Simulation summary

formula  symmetry  method  cell volume per atom [Å^3/atom]
In3Ga2AlAs6  Pmm2  PBEsol  25.3